| crystal | case | theory | remark | result |
|---|---|---|---|---|
| 180°-twisted ZrSe₂ bilayer with AbC AcB stacking | 1 GPa out-of-plane compression, bottom-to-top site notation, anions capitalized | r2SCAN+rVV10 | not checked against measurements | interlayer distance between facing atomic planes 3.025 Å; electrostatic potential of the top vacuum region relative to the bottom one 73.6 mV; rigid-layer shear mode frequency 16.0 cm^-1; out-of-plane rigid-layer mode frequency 37.9 cm^-1; average electrostatic potential at the top-layer atoms relative to the bottom-layer atoms 60.8 mV; 2D electron density lost by the bottom layer to the top layer -1.76 ×10¹² cm⁻² |
| AcBbA BcCaB-stacked bilayer Ga₂S₃ (α-In₂Se₃ structure) with the tetrahedral sides facing each other | registry given bottom first, anions in caps | r2SCAN+rVV10 | not checked against measurements | interlayer distance between facing atomic planes 3.187 Å; electrostatic potential of the top vacuum region relative to the bottom one -5.0 mV; rigid-layer shear mode frequency 15.5 cm^-1; out-of-plane rigid-layer mode frequency 28.6 cm^-1; average electrostatic potential at the top-layer atoms relative to the bottom-layer atoms -6.1 mV; 2D electron density lost by the bottom layer to the top layer 0.41 ×10¹² cm⁻² |
| an antiparallel bilayer of PtSe2 on SnS2 in AbC AcB stacking | sites lettered from the bottom, anions in capitals, strained to a common lattice | LDA | not checked against measurements | interlayer distance between facing atomic planes 2.776 Å; electrostatic potential of the top vacuum region relative to the bottom one 141.1 mV; rigid-layer shear mode frequency 19.8 cm^-1; out-of-plane rigid-layer mode frequency 32.5 cm^-1 |
| an antiparallel bilayer of HfS2 in AbC AcB stacking | sites lettered from the bottom, anions in capitals | optB86b-vdW | not checked against measurements; sensitive to the choice of valence shells | interlayer distance between facing atomic planes 3.027 Å |
| a bilayer of PtSSe (S-Pt-Se from the bottom) on H-MoTe2 in AbA BaC stacking | sites lettered from the bottom, anions in capitals, strained to a common lattice | LDA | not checked against measurements | interlayer distance between facing atomic planes 3.005 Å; electrostatic potential of the top vacuum region relative to the bottom one 297.3 mV; rigid-layer shear mode frequency 17.4 cm^-1; out-of-plane rigid-layer mode frequency 30.2 cm^-1 |
| monolayer H-MoSTe (Te-Mo-S from bottom to top) on monolayer WSe₂ with AbA BaB stacking | stacking listed bottom to top, anions in uppercase, layers strained to a common in-plane lattice constant | rev-vdW-DF2 | not checked against measurements; sensitive to the choice of valence shells | interlayer distance between facing atomic planes 3.327 Å |
| parallel-stacked bilayer InSe in the AbbA BccB configuration | under -1% biaxial strain, stacking listed bottom to top, anions in uppercase | r2SCAN+rVV10 | not checked against measurements | interlayer distance between facing atomic planes 3.142 Å; electrostatic potential of the top vacuum region relative to the bottom one -4.5 mV; rigid-layer shear mode frequency 12.4 cm^-1; out-of-plane rigid-layer mode frequency 22.7 cm^-1; average electrostatic potential at the top-layer atoms relative to the bottom-layer atoms -4.7 mV; 2D electron density lost by the bottom layer to the top layer 0.36 ×10¹² cm⁻² |
| AA-stacked bilayer 1T-SnSe₂ | registry given bottom first, anions in caps | optB86b-vdW | not checked against measurements; sensitive to the choice of valence shells | interlayer distance between facing atomic planes 2.906 Å |
| bilayer MoSe₂ (bottom)/MoSSe (top, S-Mo-Se going up) with stacking sequence AbA BaB | stacking listed bottom to top, anions in uppercase, layers strained to a common in-plane lattice constant | rev-vdW-DF2 | not checked against measurements; sensitive to the choice of valence shells | interlayer distance between facing atomic planes 3.091 Å |
| R-stacked bilayer of trigonal prismatic MoSe₂ with the top-layer anions directly above the bottom-layer metal atoms | 0.5 GPa out-of-plane compression, bottom-to-top site notation, anions capitalized | rev-vdW-DF2 | not checked against measurements; sensitive to the choice of valence shells | interlayer distance between facing atomic planes 3.089 Å |
| bilayer of GaSe-type In2SSe (Se-In-In-S from the bottom) on InSe in AbbA BccB stacking | stacking listed bottom to top, anions in uppercase, layers strained to a common in-plane lattice constant | rev-vdW-DF2 | not checked against measurements; sensitive to the choice of valence shells | interlayer distance between facing atomic planes 3.029 Å |
| bilayer of WSSe (S-W-Se from the bottom) on MoSSe (S-Mo-Se from the bottom) in AbA BcB stacking | stacking listed bottom to top, anions in uppercase, layers strained to a common in-plane lattice constant | optB86b-vdW | not checked against measurements; sensitive to the choice of valence shells | interlayer distance between facing atomic planes 3.102 Å |
| R-stacked bilayer of trigonal prismatic MoS₂ with the top-layer anions directly above the bottom-layer metal atoms | 0.5 GPa out-of-plane compression, bottom-to-top site notation, anions capitalized | optB86b-vdW | not checked against measurements; sensitive to the choice of valence shells | interlayer distance between facing atomic planes 2.974 Å |
| a parallel bilayer of WSe2 in AbA BcB stacking | at +4% biaxial strain, sites lettered from the bottom, anions in capitals | LDA | not checked against measurements | interlayer distance between facing atomic planes 2.997 Å; electrostatic potential of the top vacuum region relative to the bottom one -86.4 mV; rigid-layer shear mode frequency 17.5 cm^-1; out-of-plane rigid-layer mode frequency 27.3 cm^-1; VB1–VB2 splitting at K 100 meV; average electrostatic potential at the top-layer atoms relative to the bottom-layer atoms -85.4 mV |
| AbBcA BaCcB-stacked bilayer In₂S₃ (α-In₂Se₃ structure) with the tetrahedral sides facing outward | registry given bottom first, anions in caps | rev-vdW-DF2 | not checked against measurements; a layer's own planes slip at some shifts, so it may keep its form only by symmetry; sensitive to the choice of valence shells | interlayer distance between facing atomic planes 2.893 Å |
| monolayer H-MoSTe (Te-Mo-S from bottom to top) on monolayer MoSe₂ with AbA BaB stacking | stacking listed bottom to top, anions in uppercase, layers strained to a common in-plane lattice constant | r2SCAN+rVV10 | not checked against measurements | interlayer distance between facing atomic planes 3.426 Å; electrostatic potential of the top vacuum region relative to the bottom one -1399.6 mV; rigid-layer shear mode frequency 18.1 cm^-1; out-of-plane rigid-layer mode frequency 29.3 cm^-1; 2D electron density lost by the bottom layer to the top layer -4.51 ×10¹² cm⁻² |
| a parallel bilayer of CdBr2 on InSe in AbbA BcA stacking | sites lettered from the bottom, anions in capitals, strained to a common lattice | optB86b-vdW | not checked against measurements; sensitive to the choice of valence shells | interlayer distance between facing atomic planes 3.117 Å |
| antiparallel bilayer of GaSe-type AlS on H-MoTe2 in AbA BaaB stacking | stacking listed bottom to top, anions in uppercase, layers strained to a common in-plane lattice constant | optB86b-vdW | not checked against measurements; sensitive to the choice of valence shells | interlayer distance between facing atomic planes 3.361 Å |
| antiparallel HfS₂/H-MoTe₂ heterobilayer with AbA BaC stacking (HfS₂ on top) | stacking listed bottom to top, anions in uppercase, layers strained to a common in-plane lattice constant | optB86b-vdW | not checked against measurements; rough, as the gap is nearly or fully closed; sensitive to the choice of valence shells | interlayer distance between facing atomic planes 3.260 Å |
| a bilayer of α-In2Se3 (fourfold side up) on α-In2Se3 (fourfold side down) in AbBcA BaCcB stacking | at -2% biaxial strain, sites lettered from the bottom, anions in capitals | LDA | not checked against measurements; a layer's own planes slip at some shifts, so it may keep its form only by symmetry | interlayer distance between facing atomic planes 2.837 Å; electrostatic potential of the top vacuum region relative to the bottom one 35.2 mV; rigid-layer shear mode frequency 13.1 cm^-1; out-of-plane rigid-layer mode frequency 23.0 cm^-1; average electrostatic potential at the top-layer atoms relative to the bottom-layer atoms 36.1 mV |
| 180°-twisted HfSe₂ bilayer with AbC AcB stacking | under -4% biaxial strain, stacking listed bottom to top, anions in uppercase | LDA | not checked against measurements; rough, as the gap is nearly or fully closed | interlayer distance between facing atomic planes 2.946 Å; electrostatic potential of the top vacuum region relative to the bottom one 29.5 mV; rigid-layer shear mode frequency 11.9 cm^-1; out-of-plane rigid-layer mode frequency 30.1 cm^-1; average electrostatic potential at the top-layer atoms relative to the bottom-layer atoms 4.0 mV |
| bilayer of GaSe-type Ga2SSe (Se-Ga-Ga-S from the bottom) on H-MoTe2 in AbA BaaB stacking | stacking listed bottom to top, anions in uppercase, layers strained to a common in-plane lattice constant | LDA | not checked against measurements | interlayer distance between facing atomic planes 3.223 Å; electrostatic potential of the top vacuum region relative to the bottom one -174.3 mV; rigid-layer shear mode frequency 17.0 cm^-1; out-of-plane rigid-layer mode frequency 27.8 cm^-1 |
| Janus MoSSe monolayer (S-Mo-Se, Se facing up) on a single WSe₂ layer in AbA BcB registry | stacking listed bottom to top, anions in uppercase, layers strained to a common in-plane lattice constant | rev-vdW-DF2 | not checked against measurements; sensitive to the choice of valence shells | interlayer distance between facing atomic planes 3.043 Å |
| monolayer H-WSTe (S-W-Te from bottom to top) on monolayer WSe₂ with AbA BaB stacking | stacking listed bottom to top, anions in uppercase, layers strained to a common in-plane lattice constant | r2SCAN+rVV10 | not checked against measurements | interlayer distance between facing atomic planes 3.180 Å; electrostatic potential of the top vacuum region relative to the bottom one 1415.6 mV; rigid-layer shear mode frequency 14.1 cm^-1; out-of-plane rigid-layer mode frequency 26.4 cm^-1; 2D electron density lost by the bottom layer to the top layer 1.83 ×10¹² cm⁻² |
| antiparallel bilayer of WSi2N4 on MoSi2N4 in AbBcBbA BaAcAaB stacking | stacking listed bottom to top, anions in uppercase, layers strained to a common in-plane lattice constant | r2SCAN+rVV10 | not checked against measurements | interlayer distance between facing atomic planes 2.899 Å; electrostatic potential of the top vacuum region relative to the bottom one 1.0 mV; rigid-layer shear mode frequency 23.0 cm^-1; out-of-plane rigid-layer mode frequency 33.0 cm^-1; 2D electron density lost by the bottom layer to the top layer -0.03 ×10¹² cm⁻² |
| R-stacked bilayer of trigonal prismatic WS₂ with the top-layer anions directly above the bottom-layer metal atoms | 2 GPa out-of-plane compression, bottom-to-top site notation, anions capitalized | rev-vdW-DF2 | not checked against measurements; sensitive to the choice of valence shells | interlayer distance between facing atomic planes 2.854 Å |
| 180°-twisted PtS₂ bilayer with AbC AcB stacking | 1 GPa out-of-plane compression, bottom-to-top site notation, anions capitalized | optB86b-vdW | not checked against measurements; sensitive to the choice of valence shells | interlayer distance between facing atomic planes 2.680 Å |
| AA-stacked bilayer 1T-SnS₂ | registry given bottom first, anions in caps | LDA | not checked against measurements | interlayer distance between facing atomic planes 2.749 Å; rigid-layer shear mode frequency 24.1 cm^-1; out-of-plane rigid-layer mode frequency 33.4 cm^-1 |
| an antiparallel bilayer of ZrS2 on H-MoTe2 in AbA BaC stacking | sites lettered from the bottom, anions in capitals, strained to a common lattice | r2SCAN+rVV10 | not checked against measurements; rough, as the gap is nearly or fully closed | interlayer distance between facing atomic planes 3.323 Å; electrostatic potential of the top vacuum region relative to the bottom one -260.5 mV; rigid-layer shear mode frequency 13.8 cm^-1; out-of-plane rigid-layer mode frequency 32.1 cm^-1; 2D electron density lost by the bottom layer to the top layer 8.00 ×10¹² cm⁻² |
| bilayer of WSSe (S-W-Se from the bottom) in AbA BcB stacking | registry given bottom first, anions in caps | r2SCAN+rVV10 | - | interlayer distance between facing atomic planes 3.189 Å; rigid-layer shear mode frequency 15.8 cm^-1; out-of-plane rigid-layer mode frequency 26.6 cm^-1 |
| parallel bilayer of SnS2 on H-MoTe2 in AbA BcA stacking | stacking listed bottom to top, anions in uppercase, layers strained to a common in-plane lattice constant | r2SCAN+rVV10 | not checked against measurements | interlayer distance between facing atomic planes 3.263 Å; electrostatic potential of the top vacuum region relative to the bottom one -172.7 mV; rigid-layer shear mode frequency 18.3 cm^-1; out-of-plane rigid-layer mode frequency 29.0 cm^-1; 2D electron density lost by the bottom layer to the top layer 6.56 ×10¹² cm⁻² |
| a parallel bilayer of SnS2 on GaS in AbbA BcA stacking | sites lettered from the bottom, anions in capitals, strained to a common lattice | LDA | not checked against measurements | interlayer distance between facing atomic planes 2.947 Å; electrostatic potential of the top vacuum region relative to the bottom one -70.6 mV; rigid-layer shear mode frequency 18.0 cm^-1; out-of-plane rigid-layer mode frequency 32.3 cm^-1 |